According to SCAN, Ga4SbAs3 (space group P63mc) (remark: doubtful: it includes the strain energy of another functional's geometry) has a ΔE_f of -0.29 eV atom⁻¹.
According to DFT (LDA), layered perovskite Sr2MoO4 (space group I4/mmm) (remark: doubtful: it includes the strain energy of another functional's geometry) has a ΔE_f of -3.01 eV atom⁻¹.
According to r2SCAN+D3(BJ), NaHSe (sodium hydroselenide) (space group C2/m) has a ΔE_f of -0.65 eV atom⁻¹. When NaHSe (phase not stated) is measured, the formation enthalpy is -27.8 kcal/mol, or -0.402 eV/atom (298 K).
According to AM05, Re5Ga (space group Cmmm) has a ΔE_f of 0.17 eV atom⁻¹.
According to MS0, Ag6AsPSe8 (space group Pm) (remark: doubtful: it includes the strain energy of another functional's geometry) has a ΔE_f of -0.07 eV atom⁻¹.
According to DFT-PBEsol, K2InBiI6 (space group R3) has a ΔE_f of -1.04 eV atom⁻¹.
At the AM05 level, RuW3C2N2 (space group P3m1) (remark: doubtful: it includes the strain energy of another functional's geometry) shows a ΔE_f of -0.11 eV atom⁻¹.
At the r2SCAN-L level, Sn4SiGe3 (space group R3m) (remark: doubtful: it includes the strain energy of another functional's geometry) shows a ΔE_f of 0.11 eV atom⁻¹.
According to DFT-PBEsol, CuFeCl3Br (space group P1) has a ΔE_f of -0.69 eV atom⁻¹.
According to DFT (r2SCAN), Cs2CeCl6 (dicesium cerium hexachloride) (space group P-3m1) has a ΔE_f of -2.35 eV atom⁻¹. When Cs2CeCl6 (phase not stated) is measured, the formation enthalpy is -1974.1 kJ/mol (298 K).
At the DFT-PBEsol level, Pt6AgAuZn4 (space group I4/mmm) shows a ΔE_f of -0.38 eV atom⁻¹.
According to SevenNet-0 (machine-learned potential), W2Mn3Co (space group R-3m) has a ΔE_f of -0.17 eV atom⁻¹.